Al2AsBi [P3m1], (11-20) surface, 12.8 Å film by B3LYP → conduction band minimum below the vacuum level 3.25 eV
Cu15Al4 [P4/mmm], Li substituting for Cu (site 5 of 6), 3.33% Li by r2SCAN+rVV10 → DOS within ~0.4 eV of EF 0.292 states/eV per atom
HfNCl, nanosheet by HSE → calculated largest energy gap near the Fermi level 3.417 eV, calculated energy of the lowest unoccupied state relative to the highest occupied state 3.417 eV
Mo2W [P-3m1], (10-10)-oriented surface, d_slab = 7.7 Å by GGA-PBEsol → avg. NN distance rNN 2.574 Å, height difference between the highest and lowest nuclei in the film 6.082 Å, shortest nearest-neighbor distance 2.536 Å